Calculated properties

Pb2CrF7 (10-2) (P21/c) (terminated by F over F, F and F) was studied in r2SCAN+U, where its magnetic moment within the atomic spheres of the uppermost Cr atoms equals 2.38 μB.
Within r²SCAN, the (010) surface of Rb2RuO4 (Pnma) (ending in O over Rb2RuO2) is found to have a magnetic moment within the atomic spheres of the uppermost Ru atoms of 0.78 μB.
Within r²SCAN, Ni3Pd7 (11-2) (C2/m) (terminated by Ni3Pd7 over Ni3Pd7) is found to have a magnetic moment within the atomic spheres of the uppermost Pd atoms of 0.28 μB and a magnetic moment within the atomic spheres of the uppermost Ni atoms of 1.23 μB.
Within r²SCAN, CuIrF6 (111) (P-1) (terminated by a half-occupied layer of F over 2 F and CuIr) is found to have a magnetic moment within the atomic spheres of the uppermost Cu atoms of 0.68 μB and a magnetic moment within the atomic spheres of the uppermost Ir atoms of 0.53 μB.
Within r²SCAN, the (101) surface of Tb2FeGa8 (P4/mmm) (ending in half a plane of Ga over Ga and Tb) (remark: 4f moments left out) is found to have a magnetic moment within the atomic spheres of the uppermost Fe atoms of 2.36 μB.
Within r2SCAN+U, Cr2(SO4)3 (01-12) (R-3) (terminated by O over O and O) is found to have a magnetic moment within the atomic spheres of the uppermost Cr atoms of 2.37 μB.
Within r²SCAN, SrCu2(BO3)2 (001) (I4/mcm) (terminated by a half-occupied layer of Sr over Cu2B2O6) is found to have a magnetic moment within the atomic spheres of the uppermost Cu atoms of 0.65 μB.
Within r2SCAN+U, V(CO3)2 (10-4) (P21/c) (terminated by O over O and O) is found to have a magnetic moment within the atomic spheres of the uppermost V atoms of 0.01 μB.
Within r²SCAN, GaCrSnO6 (100) (P42nm) (terminated by 3 O over GaCrSn) is found to have a magnetic moment within the atomic spheres of the uppermost Cr atoms of 0.02 μB.
The (001) surface of KCeSiS4 (P21/m) (ending in K over S) was studied in r2SCAN+rVV10, where its magnetic moment within the atomic spheres of the uppermost Ce atoms equals 0.99 μB.
Within r2SCAN+U, double perovskite Sr2NiUO6 (010) (terminated by a half-occupied layer of O over a half-occupied layer of O and Sr) is found to have a magnetic moment within the atomic spheres of the uppermost Ni atoms of 1.59 μB.
Within r²SCAN, Ti5NbBi2 (001) (P-4m2) (terminated by a half-occupied layer of Ti over Bi) is found to have a magnetic moment within the atomic spheres of the uppermost Ti atoms of 1.05 μB.
C8H16Mn3N6O16 (011) (P-1) (terminated by H over H, OH, OH, OH, ONH, CO and C3H) was studied in r2SCAN+U+rVV10, where its magnetic moment within the atomic spheres of the uppermost Mn atoms equals 4.23 μB.
The (110) surface of TiTaO4 (I41md) (ending in 2 O over TiTa) was studied in r2SCAN+U, where its magnetic moment within the atomic spheres of the uppermost Ti atoms equals 0.66 μB.
Within r²SCAN, KCuAlF6 (010) (Pnma) (terminated by a half-occupied layer of F over a half-occupied layer of AlF2, a half-occupied layer of F and KCuF2) is found to have a magnetic moment within the atomic spheres of the uppermost Cu atoms of 0.76 μB.
The (101) surface of CoC8O4F4·4H2O (P-1) (ending in H (out of OH) over O (out of OH) and H) was studied in r2SCAN+U+rVV10, where its magnetic moment within the atomic spheres of the uppermost Co atoms equals 2.64 μB.
Within r2SCAN+rVV10, the (10-1) surface of AgSeS2O8 (C2/m) (ending in O over 2 O) is found to have a magnetic moment within the atomic spheres of the uppermost Se atoms of 0.17 μB.
Within r2SCAN+U, SrV(PO4)2 (001) (C2/m) (terminated by a half-occupied layer of Sr over O) is found to have a magnetic moment within the atomic spheres of the uppermost V atoms of 0.79 μB.
Within r²SCAN, the (120) surface of Cu2MnSiSe4 (Pmn21) (ending in CuSe over MnSe and Se) is found to have a magnetic moment within the atomic spheres of the uppermost Mn atoms of 4.25 μB.
Within r2SCAN+U, the (100) surface of Fe2TeO6 (P42/mnm) (ending in 3 O over Fe2Te) is found to have a magnetic moment within the atomic spheres of the uppermost Fe atoms of 3.72 μB.
wurtz-stannite Cu2FeSiS4 (120) (terminated by CuS over SiS and CuS) was studied in r²SCAN, where its magnetic moment within the atomic spheres of the uppermost Fe atoms equals 2.93 μB.
The (10-1) surface of BaV4O9 (P2/c) (ending in O over O) was studied in r2SCAN+U, where its magnetic moment within the atomic spheres of the uppermost V atoms equals 0.69 μB.
Within r2SCAN+rVV10, rock-salt EuS (110) (terminated by a half-occupied layer of EuS over EuS) is found to have a magnetic moment within the atomic spheres of the uppermost Eu atoms of 6.81 μB.
C22H18CuLu2N2O18 (01-1) (P-1) (terminated by H (out of CH) over 3 H (out of CH4), C, CH (out of CH4), C (out of CH) and H) was studied in r2SCAN+rVV10, where its magnetic moment within the atomic spheres of the uppermost Cu atoms equals 0.67 μB.
Within r²SCAN, FeNb4S8 (10-11) (P63/mmc) (terminated by a half-occupied layer of Fe over 2 S, 2 S and 4 Nb) is found to have a magnetic moment within the atomic spheres of the uppermost Fe atoms of 3.03 μB.
Within r2SCAN+rVV10, K6CoS4 (10-10) (P63mc) (terminated by K over 2 K) is found to have a magnetic moment within the atomic spheres of the uppermost Co atoms of 2.41 μB.
LaCoIn5 (100) (P4/mmm) (terminated by a half-occupied layer of In over LaCoIn2) was studied in r²SCAN, where its magnetic moment within the atomic spheres of the uppermost Co atoms equals 1.34 μB.
UTe4Br5 (011) (P-1) (terminated by Br over U) was studied in r2SCAN+rVV10, where its magnetic moment within the atomic spheres of the uppermost U atoms equals 1.94 μB.
Within r²SCAN, LiRhF6 (01-12) (R-3) (terminated by F over 2 F) is found to have a magnetic moment within the atomic spheres of the uppermost Rh atoms of 0.98 μB.
Mn3PdN antiperovskite (110) (terminated by a half-occupied layer of Mn over MnPdN) was studied in r²SCAN, where its magnetic moment within the atomic spheres of the uppermost Mn atoms equals 3.68 μB.
Within r2SCAN+U, CrSn(PO4)2 (010) (P21/m) (terminated by 2 O over CrSnP2O4) is found to have a magnetic moment within the atomic spheres of the uppermost Cr atoms of 3.04 μB.
Ba2MnB6O12 (10-11) (R-3) (terminated by O over O) was studied in r2SCAN+U, where its magnetic moment within the atomic spheres of the uppermost Mn atoms equals 4.05 μB.